Computed values

Q: What does r2SCAN+rVV10 give for Mo(110) on top of Sc₂Si₂O₇(110) (remark: this method failed a lab check: a work of adhesion's change between two substrates)?
A: The work of separation is 1.43 J/m², the work of adhesion (at most twice the metal's surface energy) is 1.43 J/m² and the contact angle is 125 degrees.

Task: estimate the r2SCAN+rVV10 result for monoclinic XeF₃(010) on cubic CdSe(100).
Answer: work of separation 1.62 J/m², shortest distance across 1.82 Å and interface dipole -0.89 eV

Q: What does r2SCAN+rVV10 give for hexagonal WC(112̄0) on orthorhombic Ag₂O₃(010) (remark: this method failed a lab check: work of separation)?
A: The work of separation is 7.17 J/m².

Task: estimate the r2SCAN+rVV10 result for Na(110) on top of GaN(112̄0) (remark: this method failed its lab check).
Answer: work of separation 0.92 J/m², work of adhesion (at most twice the metal's surface energy) 0.53 J/m² and contact angle 0 degrees

Q: What does r2SCAN+rVV10 give for I41/amd Sn(100) on R-3 CaPdF6(01-12) (remark: this method failed a lab check: work of separation)?
A: The work of separation is 2.53 J/m².

Q: What does r2SCAN+rVV10 give for cubic Li(100) on cubic Na₂Se(111) (remark: this method failed a lab check: work of separation)?
A: The work of separation is 0.42 J/m².

Task: estimate the r2SCAN+rVV10 result for Nb(110) on top of NbO(110).
Answer: work of separation 3.72 J/m², work of adhesion (at most twice the metal's surface energy) 3.72 J/m², contact angle 60 degrees and spacing 1.58 Å

Q: What does r2SCAN+rVV10 give for hexagonal Ti₂AlN(0001) on tetragonal Si₃Ge(112) [diamond structure (110)] (remark: this method failed a lab check: work of separation)?
A: The work of separation is 3.96 J/m².

Q: What does r2SCAN+rVV10 give for I4/mcm RbN3(101) on I41/amd ZrSiO4(110)?
A: The work of separation is 0.77 J/m², the shortest distance across is 2.34 Å and the interface dipole is -1.49 eV.

Q: What does r2SCAN+rVV10 give for cubic MgSe₂(100) on cubic PbTe(100)?
A: The work of separation is 0.63 J/m², the shortest distance across is 2.96 Å and the interface dipole is 0.34 eV.

Task: estimate the r2SCAN+rVV10 result for C2/m TaAs2(10-1) on Fm-3m ZrB12(111).
Answer: work of separation 2.05 J/m², shortest distance across 2.07 Å and contact potential -0.17 eV

Q: What does r2SCAN+rVV10 give for tetragonal TaO₂(100) on cubic LuS(100)?
A: The work of separation is 1.50 J/m², the shortest distance across is 2.09 Å and the contact potential is 2.35 eV.